Within SCAN+rVV10, monoclinic CsRb7Te4 (Pm) is found to have a ΔH_mix relative to Cs2Te (Pnma) and Rb2Te (Pnma) of 10.07 meV/atom.